First-principles data

V_O–F complex near the a-Al2O3/a-InGaZnO4 interface, a-InGaZnO4 side of interface 1, d = 2.4 Å by HSE06 hybrid DFT (remark: one site in one model; a nearby site is lower; a lower state of another sort isn't counted; a lower structure may be missing; not checked against measurements) => E_bind (> 0 if bound) relative to interstitial F 6.3 Å into amorphous InGaZnO4, EF at VBM (a-InGaZnO4) 2.12 eV